DFT results

Calculations on N2TaY (P63/mmc, #194) with r2SCAN+rVV10 yield a calculated band gap of 0.00 eV.